wurtzite GaN with Ca on 16.7% of the cation sites and Si on 16.7% of the cation sites, stress-free, one quasi-random Ga32Ca8Si8N48 cell, single domain; HSE06 (remark: the same calculation in r2SCAN+rVV10 missed its lab check); piezoelectric constant d31 -1.9 pm/V; piezoelectric constant d15 -3.6 pm/V
the gas-phase ligand exchange NbF5 + BH3 → NbHF4 + BH2F; ωB97X-D3(BJ); Nb-H distance (new bond in the first product) 1.73 Å; Nb-H Mayer bond order (new bond in the first product) 0.96; Hirshfeld charge on the Nb in the first product 1.05 e; B-F distance (new bond in the second product) 1.32 Å; B-F Mayer bond order (new bond in the second product) 1.21; Hirshfeld charge on the B in the second product 0.26 e
slab of Si(110) whose top-layer atoms are each capped with one F, etch step (*Si)(*SiF)SiF2 + HF(g) → (*SiF)SiF3 + *SiH (HF breaking the Si-Si back bond; once the site has reacted with 1 F2), cell area 1.25 nm²; rev-vdW-DF2//r2SCAN+rVV10 (remark: r2SCAN+rVV10 missed its lab check on barriers); activation barrier (from the adsorbed state) 1.30 eV; transition-state energy (relative to the separated reactants) 1.05 eV; reverse barrier 2.91 eV
the reaction HCN* → CN* + H* on Si-terminated ZrSi2(021) (axes c < a < b); rev-vdW-DF2 (remark: the surface itself rearranges); C-H distance in the transition state (breaking bond) 1.64 Å; magnitude of the transition state's imaginary frequency (rigid slab) 1100 cm-1; net Bader charge on the adsorbate in the transition state -2.27 e; zero-point correction to the forward barrier -0.17 eV